Formula, Symmetry, Theory, Result
CaZn2P2, P-3m1, r2SCAN, elastic constant C11 161 GPa; elastic constant C12 39.2 GPa; elastic constant C13 34.7 GPa; elastic constant C33 133 GPa; elastic constant C44 40.6 GPa; elastic constant C14 5.2 GPa
Ba8Pt3Cu, R-3m, r²SCAN+rVV10, reflectivity (450 nm) 20 %; reflectivity (550 nm) 48 %; reflectivity (633 nm) 49 %; reflectivity (650 nm) 51 %
MnAu2Zn5, I4/mmm, r2SCAN, elastic shear modulus 38.6 GPa; Young modulus 103 GPa; lateral contraction ratio ν 0.34; calculated density 10.8 g/cm3; inverse volume compressibility 107 GPa; universal elastic anisotropy index 1.1
Ba4Y2Cu6NiO15, Cm, r²SCAN+U, average volume per atom 13.4 Å³ per atom
Ca2SnS3, Immm, r2SCAN, average QTAIM atomic volume of Ca 13.5 Å3; average QTAIM atomic volume of Sn 22.2 Å3; average QTAIM atomic volume of S 31.2 Å3
CsCu2MoBr8, C2/m, r²SCAN+U+rVV10, magnitude of C_Q(Cu) 57.2 MHz; highest ν_NQR(Cu) 30.9 MHz; electric field gradient V_zz at Mo 1.06 ×10²¹ V/m²; EFG asymmetry parameter η at the Mo site 0.12; magnitude of C_Q(Mo) 0.562 MHz; highest ν_NQR(Mo) 0.168 MHz
Cr2RhPt9, P4/mmm, r2SCAN, mean net atomic charge of Cr from Bader analysis 1.19 e; mean net atomic charge of Rh from Bader analysis 0.28 e; mean net atomic charge of Pt from Bader analysis -0.30 e
Ac2TeSF2, P-3m1, r2SCAN, computed E_g^dir (with SOC) 1.70 eV
InAsS3, Pnma, r²SCAN+rVV10, splitting of the top two valence bands 0.00 eV
CsRbFe2Cl8, C2/m, r²SCAN+U+rVV10, average volume per atom 32.5 Å³ per atom
Fr2CeCl6, P-3m1, r²SCAN+U, computed smallest direct gap 2.02 eV; computed band gap in the presence of spin-orbit coupling 1.92 eV; computed E_g^dir (with SOC) 1.92 eV
KPtSn3, I4mm, r2SCAN, reflection dip wavelength λ_dip 540 nm; dip reflectivity R_dip 47 %
KNaPrNbO5, P4/nmm, r2SCAN, elastic shear modulus 39.4 GPa; Young modulus 102 GPa; lateral contraction ratio ν 0.29; calculated density 4.55 g/cm3; inverse volume compressibility 79.8 GPa; universal elastic anisotropy index 0.69
GeNTe, Cm, r²SCAN+rVV10, in-plane electron mass 0.26 m_0; electron density-of-states effective mass 2.0 m_0; CB effective density of states at room temperature 7.3e+19 cm⁻³; energy difference between the first and second conduction bands 0.41 eV; effective mass of a hole (m*_h) 3.1 m_0; in-plane effective mass of holes 2.5 m_0
Y3IrCu3, C2/m, r2SCAN, Y-4d N(E_F) per eV per Y atom 0.78; Ir-5d N(E_F) per eV per Ir atom 0.38; Cu-3d N(E_F) per eV per Cu atom 0.085
Y6Ge2As3Se, C2/m, r2SCAN, mean net atomic charge of Y from Bader analysis 1.78 e; mean net atomic charge of Ge from Bader analysis -1.86 e; mean net atomic charge of As from Bader analysis -1.82 e; mean net atomic charge of Se from Bader analysis -1.47 e
Cu3P, P63cm, r2SCAN, "plasma frequency 2.07 eV; rms band velocity at the Fermi level 5.42 ×10⁵ m/s; electrical resistivity times electron MFP 69.2 ×10⁻¹⁶ Ω m²; ω_p,min 2.03 eV; ω_p,max 2.14 eV; ρλ product along the best axis 66.7 ×10⁻¹⁶ Ω m²"
KAgMoCl6, P-31c, r²SCAN+U+rVV10 shifted to the HSE06 gap, n_o(589 nm) 1.86; index of refraction along c at a wavelength of 589 nm 1.92
CaY2Ag, P4mm, r2SCAN, enthalpy of formation -0.11 eV per atom
Sr2CaCl6, P42/mnm, HSE06, computed band gap 6.74 eV
CaLa3Fe, Pm-3m, r2SCAN, bare Drude plasma energy 2.32 eV; energy of the lowest plasmon mode 9.69 eV; LSPR quality factor −ε′/ε″ (λ = 633 nm) 0.24; total solar absorptance of an opaque surface 39 %; fraction of daylight transmitted by a 10-nm-thick film 26 %; ⟨ε_2^inter⟩ (800–2500 nm) 40
Zr3TaSi2, Fmm2, r2SCAN, elastic constant C11 287 GPa; elastic constant C12 87.1 GPa; elastic constant C13 87.1 GPa; elastic constant C22 272 GPa; elastic constant C23 87.3 GPa; elastic constant C33 290 GPa
Zr4FeCoP2, Pm, r2SCAN, ρ × λ (worst axis) 55.1 ×10⁻¹⁶ Ω m²
NdPm2SmN4, P2/m, r²SCAN shifted to the HSE06 gap, refractive index along the b axis at 589 nm 2.69; refractive index at 589 nm at 46° to the c axis 2.70; refractive index at 589 nm for light polarized at 26° to a 2.70